formula; space group; functional; result
Cu2ScSi2; I4/mmm, #139; DFT-PBEsol; isochoric thermal pressure coefficient γV at 300 K calculated with PBEsol 4.43 MPa/K
Al2La2I; P63/mmc, #194; DFT-PBEsol; "isochoric thermal pressure coefficient γV at 300 K calculated with PBEsol 2.05 MPa/K; PBEsol adiabatic pressure derivative of temperature (∂T/∂p)_S at 300 K 8.3 K/GPa"
Zr2CN; P4/mmm, #123; DFT-PBEsol; isochoric thermal pressure coefficient γV at 300 K calculated with PBEsol 4.48 MPa/K
Ti3ReB6; Amm2; DFT-PBEsol; isochoric thermal pressure coefficient γV at 300 K calculated with PBEsol 4.74 MPa/K
rock salt ThGe; -; DFT-PBEsol; isochoric thermal pressure coefficient γV at 300 K calculated with PBEsol 1.94 MPa/K
ThPrB4C4; P4/m, #83; DFT-PBEsol; "isochoric thermal pressure coefficient γV at 300 K calculated with PBEsol 2.62 MPa/K; magnitude of the PBEsol mean coefficient of linear thermal expansion αL at 300 K 5.0 ppm/K"
SnNb3H; Ama2, #40; DFT-PBEsol; "isochoric thermal pressure coefficient γV at 300 K calculated with PBEsol 3.61 MPa/K; magnitude of the PBEsol mean coefficient of linear thermal expansion αL at 300 K 6.9 ppm/K"